Simulation summary

## ordered In$_{0.5}$Al$_{0.5}$Sb (P-4m2), conduction-band electrons
r2SCAN + spin-orbit coupling results
remark: The undoped crystal's own electrons and holes change the coefficient by 10 μV/K or more up to 10¹⁸ per cm³ at 900 K, and the second set's often at heavier doping and lower temperature too. Those values hang on the gap, and on giving electrons and holes the same relaxation time. r2SCAN usually makes a gap too narrow. HSE06 gives these bands a gap of 1.02 eV
highest power factor over relaxation time (300 K): 12 ×10¹⁰ W/(m K² s)
highest power factor over relaxation time (600 K): 47 ×10¹⁰ W/(m K² s)
highest power factor over relaxation time (900 K): 96 ×10¹⁰ W/(m K² s)

## Ca$_2$Co$_2$B$_2$P$_4$O$_{16}$(OH)$_2$·4H$_2$O (P-1)
r2SCAN+U results
remark: has imaginary modes; without LO-TO splitting
highest zone-center phonon frequency: 3712 cm⁻¹

## C$_2$H$_2$N$_8$O$_3$Pb (C2/c), mobile holes (h⁺)
r2SCAN + spin-orbit coupling results
Seebeck coefficient at 300 K (doping 1e+18 per cm³): 725 μV/K
Seebeck coefficient at 300 K (doping 1e+19 per cm³): 526 μV/K
Seebeck coefficient at 300 K (doping 1e+20 per cm³): 328 μV/K
Seebeck coefficient at 300 K (doping 1e+21 per cm³): 129 μV/K

## RbLi2Ga2(BO3)3 (P2/c)
DFT (r2SCAN) results
rms displacement along one axis at 0 K (Rb): 0.054 Å
rms displacement along one axis at 0 K (Li): 0.078 Å
rms displacement along one axis at 0 K (Ga): 0.041 Å
rms displacement along one axis at 0 K (B): 0.055 Å
rms displacement along one axis at 0 K (O): 0.062 Å

## Ag$_8$SF$_6$ (R-3), conduction-band electrons
HSE06 + spin-orbit coupling results
Seebeck coefficient at 600 K (doping 1e+18 per cm³): -466 μV/K
Seebeck coefficient at 600 K (doping 1e+19 per cm³): -272 μV/K
Seebeck coefficient at 600 K (doping 1e+20 per cm³): -106 μV/K

## MnP$_2$O$_7$ (P-1), calculated at 600 K
r2SCAN+U results
cubic forces at classical thermal displacements percent of harmonic: 18
four phonon percent of heat carrying phonons scattering: 25
tunnelling percent of conductivity: 16

## Sc$_3$AlO$_6$ (Cmc2$_1$)
DFT (r2SCAN) results
switching barrier upper bound: 187 meV/atom
polar well depth upper bound: 67.0 meV/atom
ideal switching field upper bound: 473 MV/cm
non-polar reference's energy above the crystal: 169 meV/atom

## NaScGe2O6 pyroxene, evaluated at temperature T = 600 K
DFT (r2SCAN) results
lattice thermal conductivity: 1.8 W/(m K)
isotopically pure lattice thermal conductivity: 1.8 W/(m K)
lattice thermal conductivity in 100 nm grains: 1.7 W/(m K)
lattice thermal diffusivity: 0.60 mm²/s
isochoric heat capacity: 3.04 MJ/(m³ K)
heat capacity weighted anharmonic linewidth percent of frequency: 8.0

## TiP-type hafnium monophosphide
DFT (r2SCAN) results
plasma energy: 3.3 eV
root mean square Fermi speed: 0.52 ×10⁶ m/s
states of both spins at Fermi level: 0.28 per eV per atom
electron phonon coupling lambda: 0.26
transport electron phonon coupling: 0.30
phonon energy below which half of the transport coupling lies: 14 meV

## Sr2ErRuO6 (P21/c), at 600 K
DFT (r2SCAN) results
lattice thermal conductivity (a): 1.8 W/(m K)
lattice thermal conductivity (b): 1.8 W/(m K)
lattice thermal conductivity (c): 1.9 W/(m K)

## 2H-silver indium oxide (P6$_3$/mmc), conduction-band electrons
r2SCAN + spin-orbit coupling results
remark: The undoped crystal's own electrons and holes change the coefficient by 10 μV/K or more up to 10¹⁹ per cm³ at 900 K, and the second set's often at heavier doping and lower temperature too. Those values hang on the gap, and on giving electrons and holes the same relaxation time. r2SCAN usually makes a gap too narrow. HSE06 gives these bands a gap of 1.64 eV
highest power factor over relaxation time (300 K): 2.4 ×10¹⁰ W/(m K² s)
highest power factor over relaxation time (600 K): 6.6 ×10¹⁰ W/(m K² s)
highest power factor over relaxation time (900 K): 12 ×10¹⁰ W/(m K² s)

## BaSn$_2$O$_3$ (Imma), conduction-band electrons
HSE06 + spin-orbit coupling results
Seebeck coefficient at 300 K (doping 1e+18 per cm³): -465 μV/K
Seebeck coefficient at 300 K (doping 1e+19 per cm³): -270 μV/K
Seebeck coefficient at 300 K (doping 1e+20 per cm³): -100 μV/K
Seebeck coefficient at 300 K (doping 1e+21 per cm³): -25 μV/K

## LiRaYS3 (Cmcm), at 600 K
DFT (r2SCAN) results
frequency below which heat is carried (50%): 52 cm-1
frequency below which heat is carried (90%): 163 cm-1

## Ge2As2Se5 (P-3m1)
r2SCAN + spin-orbit coupling results
remark: The undoped crystal's own electrons and holes change the coefficient by 10 μV/K or more up to 10¹⁹ per cm³ at 600 K and up to 10¹⁹ at 900 K, and the second set's often at heavier doping and lower temperature too. Those values hang on the gap, and on giving electrons and holes the same relaxation time. r2SCAN usually makes a gap too narrow. HSE06 gives these bands a gap of 0.70 eV
undoped carriers of each sign (300 K): 1.4e+15 per cm³
undoped carriers of each sign (600 K): 8.4e+17 per cm³
undoped carriers of each sign (900 K): 9.2e+18 per cm³

## trimagnesium diarsenate (P2$_1$/c), mobile holes (h⁺)
HSE06 + spin-orbit coupling results
remark: The holes are so heavy that they may hop rather than move in bands, which the calculation assumes
Seebeck coefficient at 600 K (doping 1e+18 per cm³): 865 μV/K
Seebeck coefficient at 600 K (doping 1e+19 per cm³): 667 μV/K
Seebeck coefficient at 600 K (doping 1e+20 per cm³): 468 μV/K
Seebeck coefficient at 600 K (doping 1e+21 per cm³): 268 μV/K

## Ca$_5$As$_4$ (Cmce), calculated at 300 K
r2SCAN+rVV10 results
lattice thermal conductivity within one 100 nm grain (a): 1.4 W/(m K)
lattice thermal conductivity within one 100 nm grain (b): 1.4 W/(m K)
lattice thermal conductivity within one 100 nm grain (c): 1.7 W/(m K)

## LaRh$_3$Si$_2$ (P6/mmm), conduction-band electrons
r2SCAN + spin-orbit coupling results
remark: The undoped crystal's own electrons and holes change the coefficient by 10 μV/K or more up to 10²¹ per cm³ at 300 K, up to 10²¹ at 600 K and up to 10²¹ at 900 K, and the second set's often at heavier doping and lower temperature too. Those values, of which some even have their sign reversed, hang on the overlap, and on giving electrons and holes the same relaxation time
Seebeck coefficient at 900 K (doping 1e+18 per cm³): -2 μV/K
Seebeck coefficient at 900 K (doping 1e+19 per cm³): -2 μV/K
Seebeck coefficient at 900 K (doping 1e+20 per cm³): -3 μV/K
Seebeck coefficient at 900 K (doping 1e+21 per cm³): -5 μV/K

## Sr2InSbO6 (P21/c), at 300 K
DFT (r2SCAN) results
lattice thermal conductivity (a): 3.8 W/(m K)
lattice thermal conductivity (b): 3.7 W/(m K)
lattice thermal conductivity (c): 3.9 W/(m K)

## ordered Mg$_{0.8}$Cd$_{0.2}$S (I-4m2)
DFT (r2SCAN) results
remark: signs depend on the cell's orientation
ions' part of the Pockels coefficient (r51): -0.13 pm/V
ions' part of the Pockels coefficient (r13): -0.21 pm/V

## indium monobismuthide (P4/nmm)
DFT (r2SCAN) results
phonon energy below which half of the resistivity at 77 K lies: 4.8 meV

## BaPr2ZnO5 (I4/mcm)
DFT (r2SCAN) results
vibrational free energy (50 K): 48 meV/atom
vibrational free energy (100 K): 45 meV/atom
vibrational free energy (200 K): 31 meV/atom
vibrational free energy (298 K): 8 meV/atom
vibrational free energy (600 K): -102 meV/atom
vibrational free energy (1000 K): -306 meV/atom

## SrLaAuO$_3$ (Cmcm), mobile holes (h⁺)
HSE06 + spin-orbit coupling results
Seebeck coefficient at 300 K (doping 1e+18 per cm³): 649 μV/K
Seebeck coefficient at 300 K (doping 1e+19 per cm³): 451 μV/K
Seebeck coefficient at 300 K (doping 1e+20 per cm³): 261 μV/K
Seebeck coefficient at 300 K (doping 1e+21 per cm³): 106 μV/K

## columbite-type zinc metavanadate, mobile holes (h⁺)
HSE06 + spin-orbit coupling results
Seebeck coefficient at 600 K (doping 1e+18 per cm³): 816 μV/K
Seebeck coefficient at 600 K (doping 1e+19 per cm³): 618 μV/K
Seebeck coefficient at 600 K (doping 1e+20 per cm³): 420 μV/K
Seebeck coefficient at 600 K (doping 1e+21 per cm³): 227 μV/K

## TaTeO$_5$ (P1)
DFT (r2SCAN) results
largest Pockels coefficient: 16.2 pm/V
largest n3r: 218 pm/V
largest n3r over the permittivity along the field: 5.85 pm/V

## disodium disilicate (P2$_1$/c), calculated at 300 K
DFT (r2SCAN) results
median free path (heat carriers): 23 nm
median speed (heat carriers): 3.3 km/s
median lifetime (heat carriers): 6.0 ps

## K$_3$BS$_3$ (P2$_1$/c)
r2SCAN and r2SCAN+rVV10 results
static dielectric constant: 7.4

## BaMn$_2$AsP (I4mm)
DFT (r2SCAN) results
vibrational free energy (50 K): 30 meV/atom
vibrational free energy (100 K): 26 meV/atom
vibrational free energy (200 K): 5 meV/atom
vibrational free energy (298 K): -26 meV/atom
vibrational free energy (600 K): -164 meV/atom
vibrational free energy (1000 K): -407 meV/atom

## SrFeBP$_2$O$_8$(OH)$_2$ (C2/c)
r2SCAN+U and HSE06 results
electronic permittivity: 2.92
ionic permittivity: 4.95
refractive index: 1.71
birefringence: 0.039
reflectance below the gap: 0.069
electronic polarisability: 16.8 Å³ per formula unit

## Sr$_4$BiO$_7$ (P2$_1$)
r2SCAN and HSE06 results
largest clamped film e31f: 0.31 C/m²
largest harvesting figure: 0.7 GPa

## Sc$_2$VO$_4$(AsO$_4$) (I-4m2), calculated at 600 K
DFT (r2SCAN) results
median free path (heat carriers): 3.0 nm
median speed (heat carriers): 2.9 km/s
median lifetime (heat carriers): 0.80 ps

## SrLa$_2$ZrO$_6$ (R3)
DFT (r2SCAN) results
largest Pockels coefficient: 3.90 pm/V
largest n3r: 32.9 pm/V
largest n3r over the permittivity along the field: 1.70 pm/V

## Na$_3$CaMg$_3$AlF$_{14}$ (R-3m)
DFT (r2SCAN) results
strongest infrared line: 493 cm-1
strongest infrared line's intensity: 756 km/mol
total infrared intensity: 5371 km/mol
highest polar longitudinal frequency: 669 cm-1